amorphous InGaO_x (In/Ga = 1/1), O atom (neighbours Ga at 1.82 Å (which has 4 O), Ga at 1.93 Å (5 O), In at 2.20 Å (5 O)), quenched structure 2, no defects
functional: r2SCAN ΔSCF
remark: not checked against measurements; a learned potential made the glass
core-electron binding energy shift ΔCEBE of O 1s from the O mean in the defect-free film: -0.03 eV

amorphous InZnO_x (In/Zn = 5/1), hydroxyl's O at interstitial H (charge -1; with two electrons trapped on metals)
functional: LAK ΔSCF on r2SCAN geometries
remark: a learned potential made the glass; without the cell's charged background, about 0.2 eV higher per unit of positive charge; most sites may ionize in a larger cell; most sites include a lasting rearrangement of the glass; most sites are probably less stable than at charge +1
ΔEB(O 1s) relative to the O average in the defect-free film (mean of 8 sites): 1.26 eV
XPS binding-energy shift of O 1s from the oxygen average in the defect-free film (lowest value among 8 sites): 0.54 eV
XPS binding-energy shift of O 1s from the oxygen average in the defect-free film (highest value among 8 sites): 1.65 eV

model 3 of the SiO2/Si(001) interface, O atom (bonded to 2 Si at 1.61 to 1.68 Å with an angle of 134°; 3.3 Å from the defect's centre; 0.8 Å into the amorphous SiO2 from the interface) at a Si dangling bond (backed by three Si) (charge -1; 0.6 Å into the Si from the interface) in a stack
functional: PBEsol ΔSCF on HSE06 geometries
remark: atoms' shifts narrowly missed their lab check; one small model of the interface
O 1s BE shift (reference: mean peak position inside the amorphous SiO2, defect absent): -1.58 eV
initial-state term of the O 1s XPS chemical shift, measured from the mean peak position within the amorphous SiO2 layer of the model without the defect: -0.55 eV
total minus initial-state O 1s BE shift, both measured from the mean line inside the amorphous SiO2 with the defect absent: -1.03 eV

monoclinic zirconia (P21/c), silicon dopant on a zirconium site (SiZr), charge 0, atom: O with 1 Si at 1.64 Å and 2 Zr at 2.18 to 2.23 Å, 1.6 Å from the defect
functional: PBEsol ΔSCF on r2SCAN geometries
remark: such values missed their lab check
O 1s BE shift referenced to the same crystallographic site in the pristine host: 0.98 eV
O 1s binding energy minus its site-averaged value in the defect-free lattice: 0.75 eV

HfO2/SiO2 on Si0.75Ge0.25(001) pseudomorphically strained to Si, O atom (bonded to 2 Si at 1.61 to 1.65 Å with an angle of 148°; 2.2 Å from the defect's centre; 1.1 Å into the amorphous SiO2 from the Si0.75Ge0.25/SiO2 interface at the channel's upper face) at an O vacancy (charge 0; at the Si0.75Ge0.25/SiO2 interface at the channel's upper face) in a stack
functional: HSE06 ΔSCF
remark: atoms' shifts narrowly missed their lab check; one small model of the interface; the alloy is an ordered stand-in
O 1s chemical shift relative to the same atom in the absence of the defect: -0.08 eV

amorphous GaZnO_x (Ga/Zn = 1/1), O atom (neighbours Ga at 1.84 Å (which has 4 O), Zn at 1.98 Å (4 O), Zn at 2.04 Å (4 O), Zn at 2.21 Å (4 O)), quenched structure 1, no defects
functional: LAK ΔSCF on r2SCAN geometries
remark: not checked against measurements; a learned potential made the glass
core-electron binding energy shift ΔCEBE of O 1s from the O mean in the defect-free film: 0.07 eV

fluorinated hexagonal La2O3(0001), with 15.0 F per nm², surface O atom (bonded to 4 La; 2.3 Å below the surface's top heavy atom)
functional: PBEsol ΔSCF on r2SCAN+rVV10 geometries
remark: its lab check passed, but had no case like this; one of several forms of this termination; the surface is metastable, as it has a lower form; the substrate's O line converged slowly; a little less sure, as it converged slowly
ΔEB(O 1s) relative to the substrate line: 0.21 eV

a-InGaZnO (In:Ga:Zn = 2:3:1), O atom (of those within 4 Å) whose 1s level changes most at an O vacancy (charge +2)
functional: r2SCAN ΔSCF
remark: not checked against measurements; a learned potential made the glass; without the cell's charged background, about 0.2 eV higher per unit of positive charge; some sites include a lasting rearrangement of the glass
ΔEB(O 1s) relative to the O average in the defect-free film (mean of 7 sites): 0.19 eV
XPS binding-energy shift of O 1s from the oxygen average in the defect-free film (lowest value among 7 sites): -0.40 eV
XPS binding-energy shift of O 1s from the oxygen average in the defect-free film (highest value among 7 sites): 0.78 eV

bare C54-TiSi2(001), O atom (bonded to Si and Ti of the surface; one of 2 alike) of reacted O3 (split into 3 × O (on Si and Ti)), coverage 0.64 per nm²
functional: RPBE ΔSCF on r2SCAN+rVV10 geometries
remark: not checked against measurements; the thin slab distorts; the surface is metastable, as it has a lower form; other products may be lower
O 1s core-level shift vs. O-bonded O in gaseous O3 (adsorbate-free surface work function added to the binding energy): -7.74 eV

(100)-oriented orthorhombic Hf0.5Zr0.5O2 on amorphous SiO2, O atom (bonded to 1 H at 0.97 Å, 1 Zr at 2.13 Å and 1 Hf at 2.18 Å; bonded to the added H; 1.1 Å into the orthorhombic Hf0.5Zr0.5O2 from the interface) at interstitial H (charge +1; 0.4 Å into the orthorhombic Hf0.5Zr0.5O2 from the interface) in a stack
functional: r2SCAN ΔSCF on HSE06 geometries
remark: atoms' shifts narrowly missed their lab check; one small model of the interface; the alloy is an ordered stand-in
core-level O 1s binding-energy shift (relative to the mean line inside the orthorhombic Hf0.5Zr0.5O2 without the defect): 2.29 eV

clean monoclinic HfO2(-111) slab, O atom (in CHO2; bonded to C, and to Hf of the surface; one of 2 alike) of reacted HCOOH (split into CHO2 (on Hf) and H (on O)), adsorption density 0.76 nm⁻²
functional: r2SCAN ΔSCF on r2SCAN+rVV10 geometries
remark: not checked against measurements; other products may be lower
O 1s core-level shift with respect to C-bound O in gaseous HCOOH: -1.16 eV
O 1s binding-energy shift excluding final-state relaxation, relative to O bound to C in gaseous HCOOH: 0.87 eV
final-state contribution to the O 1s core-level shift relative to O bonded to C in gas-phase HCOOH: -2.03 eV

HfO2/SiO2 on Si(110), O atom (bonded to 2 Si at 1.59 Å with an angle of 146°; 1.9 Å into the amorphous SiO2 from the SiO2/HfO2 interface nearest the channel's upper face) in a stack
functional: r2SCAN ΔSCF on HSE06 geometries
remark: atoms' shifts narrowly missed their lab check; one small model of the interface
O 1s binding energy shift with respect to the average peak position within the amorphous SiO2 on the upper surface of the channel: 0.33 eV

beta-gallium oxide, interstitial oxygen (O_i), charge -2, atom: O with 4 Ga at 2.03 to 2.10 Å and 3 O at 2.38 to 2.41 Å, part of the defect
functional: r2SCAN ΔSCF
remark: such values missed their lab check
O 1s binding energy minus its site-averaged value in the defect-free lattice: -2.35 eV
O 1s BE shift due to initial-state effects, relative to the pristine bulk value averaged over O sites: -2.08 eV
ΔEB(O 1s) due to final-state effects (vs. site-averaged O in the pristine host): -0.27 eV

amorphous InGaZnO4, O atom (neighbours Ga at 1.88 Å (which has 5 O), Zn at 2.00 Å (5 O), In at 2.10 Å (5 O), In at 2.17 Å (5 O)), defect-free, quenched sample 1
functional: HSE06 ΔSCF on r2SCAN geometries
remark: not checked against measurements; a learned potential made the glass
core-electron binding energy shift ΔCEBE of O 1s from the O mean in the defect-free film: -0.17 eV

a-InGaZnO (In:Ga:Zn = 1:3:2), O atom (neighbours Ga at 1.86 Å (which has 4 O), Ga at 1.88 Å (4 O), Zn at 1.95 Å (4 O); 2.39 Å from the defect) at an O vacancy (charge 0; the missing O was bonded to 2 In, 1 Ga and 1 Zn; nearest metals In at 1.8 Å, In at 1.9 Å, Ga at 2.2 Å, Zn at 2.5 Å and Ga at 3.6 Å)
functional: LAK ΔSCF on r2SCAN geometries
remark: not checked against measurements; a learned potential made the glass
core-electron binding energy shift ΔCEBE of O 1s from the O mean in the defect-free film: 0.36 eV

pristine Al(111), O atom (bonded to 3 Al of the surface; one of 2 alike) of reacted O2 (split into 2 × O (on Al)), adsorption density 0.91 nm⁻²
functional: r2SCAN ΔSCF on r2SCAN+rVV10 geometries
remark: not checked against measurements; other products may be lower
O 1s chemical shift from oxygen bonded to 2 H in the free H2O molecule, vacuum-referenced by adding the adsorbate-free surface's work function: -4.83 eV
initial-state O 1s CLS vs O bonded to 2 H in H2O(g), after adding Φ of the adsorbate-free surface: 0.28 eV
screening contribution to the O 1s binding energy shift with respect to O bound to 2 H in gaseous H2O, with the work function of the adsorbate-free surface added: -5.11 eV

a-InGaZnO (In:Ga:Zn = 2:1:3), O atom (neighbours Zn at 2.02 Å (which has 4 O), Zn at 2.04 Å (4 O), In at 2.12 Å (5 O), Zn at 2.21 Å (5 O); 2.69 Å from the defect) at an O vacancy (charge +2; the missing O was bonded to 2 In and 1 Zn; nearest metals Zn at 2.1 Å, In at 2.2 Å, In at 2.3 Å, In at 3.3 Å and Zn at 3.5 Å)
functional: r2SCAN ΔSCF
remark: not checked against measurements; a learned potential made the glass; without the cell's charged background, about 0.2 eV higher per unit of positive charge
core-electron binding energy shift ΔCEBE of O 1s from the O mean in the defect-free film: 0.04 eV

a-InGaZnO (In:Ga:Zn = 1:1:4), O atom (neighbours Zn at 1.91 Å (which has 4 O), Zn at 1.93 Å (4 O), Zn at 2.02 Å (3 O), Zn at 2.14 Å (3 O); 2.83 Å from the defect) at an O vacancy (charge 0; the missing O was bonded to 4 Zn; nearest metals Zn at 1.7 Å, Zn at 1.9 Å, Zn at 1.9 Å, Zn at 3.0 Å and In at 3.4 Å)
functional: LAK ΔSCF on r2SCAN geometries
remark: not checked against measurements; a learned potential made the glass
core-electron binding energy shift ΔCEBE of O 1s from the O mean in the defect-free film: -0.50 eV

TiN(001)/HfO2(010)/TiN(001) heterostructure with HfO2 in the monoclinic phase, O atom (bonded to 3 Hf at 2.06 to 2.25 Å and 1 La at 2.38 Å; bonded to the added La; 4.4 Å into the monoclinic HfO2(010) from the electrode's outer plane) at La on Hf's site (2.8 Å into the monoclinic HfO2(010) from the electrode's outer plane) in a stack
functional: PBEsol ΔSCF on r2SCAN geometries
remark: atoms' shifts narrowly missed their lab check; one small model of the interface; the stack has a lower, rebuilt form; the shift's zero is unsure by a few tenths of an eV
O 1s core-level shift relative to the mean binding energy 3 to 5.5 Å from the metal in defect-free monoclinic HfO2(010): -0.05 eV
initial-state component of the O 1s CLS vs. the mean line in pristine m-HfO2(010) at 3–5.5 Å from the metal: -0.15 eV
core-hole screening contribution to the O 1s BE shift, referenced to the average over sites 3–5.5 Å from the metal in defect-free m-HfO2(010): 0.10 eV

HZO (Pc), platinum dopant on a hafnium site (PtHf), polar orthorhombic phase, Hf and Zr in alternate (001) planes, charge 0, atom: O with 1 Pt at 2.00 Å and 2 Zr at 2.04 to 2.21 Å, 2.0 Å from the defect
functional: HSE06 ΔSCF on r2SCAN geometries
remark: such values missed their lab check
O 1s BE shift referenced to the same crystallographic site in the pristine host: 0.50 eV
O 1s binding energy minus its site-averaged value in the defect-free lattice: 0.26 eV

cuprite cuprous oxide, vacancy-hydrogen pair (v_Cu–H_i), charge 0, atom: O with 1 H at 1.04 Å and 3 Cu at 1.89 Å, 1.0 Å from the defect
functional: r2SCAN ΔSCF
remark: such values missed their lab check
EB(O 1s) − EB(O 1s, perfect crystal): 0.95 eV
initial-state O 1s binding-energy shift with respect to the pristine crystal: 0.46 eV
final-state contribution to the O 1s core-level shift relative to the perfect crystal: 0.49 eV

a-InGaZnO (In:Ga:Zn = 3:1:2), O atom (neighbours Ga at 1.88 Å (which has 5 O), In at 2.15 Å (6 O), In at 2.18 Å (5 O); 3.52 Å from the defect) at interstitial H (charge -1; as H on metal; nearest metals Zn at 1.8 Å, In at 1.9 Å, Zn at 2.5 Å, In at 2.7 Å and Ga at 3.3 Å)
functional: r2SCAN ΔSCF
remark: not checked against measurements; a learned potential made the glass; usually not the lowest form at this charge; includes a lasting rearrangement of the glass; without the cell's charged background, about 0.2 eV higher per unit of positive charge
core-electron binding energy shift ΔCEBE of O 1s from the O mean in the defect-free film: -0.27 eV

SiO2(101) (α-cristobalite, single SiOH: 4.9 nm⁻²), O atom (in Cl3HHfInO2; bonded to H and In; accepting an H bond from O) of the adsorbed product of the step In-O-H* + HfCl4 → In-O-HfCl3* + HCl (earlier: InMe3 binds at O-H and loses Me as CH4, then H2O replaces the grafted group's Me with OH, releasing CH4 (twice)), adsorption density 0.61 nm⁻²
functional: PBEsol ΔSCF on r2SCAN+rVV10 geometries
remark: not checked against measurements; the product may have lower forms
O 1s binding energy shift relative to O bonded to 2 H in gas-phase H2O: -2.11 eV

a-InGaZnO (In:Ga:Zn = 1:3:6), O atom (neighbours Ga at 1.84 Å (which has 4 O), Ga at 1.96 Å (3 O), Zn at 2.08 Å (4 O), Zn at 2.14 Å (5 O); 3.02 Å from the defect) at an O vacancy holding two H (charge 0; as two H on metals; the missing O was bonded to 1 Ga and 3 Zn; nearest metals Zn at 2.0 Å, Zn at 2.1 Å, Ga at 2.6 Å, Zn at 2.8 Å and Zn at 3.3 Å)
functional: LAK ΔSCF on r2SCAN geometries
remark: not checked against measurements; a learned potential made the glass
core-electron binding energy shift ΔCEBE of O 1s from the O mean in the defect-free film: 0.65 eV

amorphous SiO2 capacitor with W(110) electrodes and 1.8 excess O atoms per nm², O atom (bonded to 1 Si at 1.67 Å and 1 W at 1.91 Å with an angle of 103°; 2.1 Å into the amorphous SiO2 from the electrode's outer plane) in a stack
functional: r2SCAN ΔSCF
remark: atoms' shifts narrowly missed their lab check; one small model of the interface; the stack has a lower, rebuilt form; the shift's zero is unsure by a few tenths of an eV
oxygen 1s binding energy minus its average over the amorphous SiO2 region 3 to 5.5 Å away from the metal: -2.55 eV

corundum (alumina), magnesium dopant on an aluminum site (MgAl), charge -1, atom: O with 3 Al at 1.81 to 1.92 Å and 1 Mg at 1.95 Å, 1.9 Å from the defect
functional: r2SCAN ΔSCF
remark: such values missed their lab check
EB(O 1s) − EB(O 1s, perfect crystal): -0.87 eV
initial-state O 1s binding-energy shift with respect to the pristine crystal: -0.99 eV
final-state contribution to the O 1s core-level shift relative to the perfect crystal: 0.12 eV

atomistic model 2 of the all-amorphous SiO2-on-InGaZnO4 stack, O atom (bonded to 2 Si at 1.60 to 1.62 Å with an angle of 159°; 2.1 Å from the defect's centre; 2.5 Å into the amorphous SiO2 from the interface) at an O vacancy (charge 0; 0.4 Å into the amorphous SiO2 from the interface) in a stack
functional: r2SCAN ΔSCF on HSE06 geometries
remark: atoms' shifts narrowly missed their lab check; one small model of the interface; includes a wider rearrangement of the stack
O 1s chemical shift relative to the same atom in the absence of the defect: -0.73 eV

amorphous In-Ga-Zn oxide (In:Ga:Zn = 4:1:1), O atom (neighbours Ga at 1.85 Å (which has 5 O), In at 2.05 Å (5 O), In at 2.05 Å (4 O)), defect-free, quenched sample 2
functional: LAK ΔSCF on r2SCAN geometries
remark: not checked against measurements; a learned potential made the glass
core-electron binding energy shift ΔCEBE of O 1s from the O mean in the defect-free film: 0.32 eV

amorphous GaZnO_x (Ga/Zn = 1/5), O atom (neighbours Zn at 1.90 Å (which has 4 O), Zn at 1.94 Å (3 O), Zn at 2.01 Å (4 O), Zn at 2.06 Å (3 O); 2.82 Å from the defect) at an O vacancy (charge 0; the missing O was bonded to 4 Zn; nearest metals Zn at 1.5 Å, Zn at 1.7 Å, Zn at 2.0 Å, Zn at 2.1 Å and Zn at 2.8 Å)
functional: r2SCAN ΔSCF
remark: not checked against measurements; a learned potential made the glass
core-electron binding energy shift ΔCEBE of O 1s from the O mean in the defect-free film: -0.22 eV

bare Si(100) in the p(2×2) buckled-dimer reconstruction, O atom (bonded to N, and to Si of the surface) of intact adsorbed Co(CO)3(NO), adsorption density 0.85 nm⁻²
functional: r2SCAN ΔSCF on r2SCAN+rVV10 geometries
remark: not checked against measurements; less sure, as electrons probably drifted into a level that the hole pulls down
O 1s core-level shift with respect to N-bound O in gaseous Co(CO)3(NO): -3.88 eV
final-state contribution to the O 1s core-level shift relative to O bonded to N in gas-phase Co(CO)3(NO): -1.82 eV

SiO2 on polar 4H-SiC surfaces, O atom (bonded to 2 Si at 1.61 to 1.67 Å with an angle of 118°; 1.7 Å from the defect's centre; 3.0 Å into the amorphous SiO2 from the interface at the Si face (0001) of 4H-SiC) at a Si dangling bond (backed by three O) (charge 0; spin moment 1 μB; 4.6 Å into the amorphous SiO2 from the interface at the Si face (0001) of 4H-SiC) in a stack
functional: HSE06 ΔSCF
remark: atoms' shifts narrowly missed their lab check; one small model of the interface; the mean of any spin-split line
O 1s chemical shift relative to the same atom in the absence of the defect: -0.11 eV

TiN(001)/a-ZrO2/TiN(001) stack with 5.2 extra O atoms per nm², O atom (bonded to 1 Ti at 1.77 Å and 1 Zr at 2.01 Å with an angle of 137°; 2.0 Å into the amorphous ZrO2 from the electrode's outer plane) in a stack
functional: PBEsol ΔSCF on r2SCAN geometries
remark: atoms' shifts narrowly missed their lab check; one small model of the interface; the shift's zero is unsure by a few tenths of an eV
oxygen 1s binding energy minus its average over the amorphous ZrO2 region 3 to 5.5 Å away from the metal: -0.32 eV
initial-state O 1s binding-energy shift, referenced to the average in the a-ZrO2 at 3–5.5 Å from the metal: 0.11 eV
final-state term of ΔEB(O 1s) relative to the mean line 3–5.5 Å from the metal in a-ZrO2: -0.43 eV